Calculated properties

- triclinic Br6PtTe2 [#2]: HSE06 theoretical band gap Eg 2.1 eV
- orthorhombic CaCdSn [#62]: HSE06 theoretical band gap Eg 0.0 eV
- orthorhombic CuLiO6Ru2 [#71]: HSE06 theoretical band gap Eg 0.0 eV
- hexagonal H3NO6Sr2 [#189]: HSE06 theoretical band gap Eg 5.0 eV
- tetragonal Hg2S4Sn [#82]: r2SCAN theoretical band gap Eg 1.1 eV
- trigonal FLi7N2 [#164]: HSE06 theoretical band gap Eg 2.7 eV
- rhombohedral Li2O6TeZr [#146]: DD-r2SCANH with spin-orbit coupling theoretical band gap Eg 6.1 eV [expt.: band gap = 4.06 eV]
- monoclinic CoLa2MnO6 [#12]: r2SCAN theoretical band gap Eg 0.7 eV
- Ag2BaS2 [P-3m1]: HSE06 theoretical band gap Eg 2.0 eV
- double perovskite Ba2NiMoO6 [Fm-3m]: r2SCAN+U theoretical band gap Eg 2.8 eV
- Li6Mn3O2F8 [Pm]: r2SCAN+U theoretical band gap Eg 1.9 eV
- cubic BeCl2 [#218]: r2SCAN0 theoretical band gap Eg 9.1 eV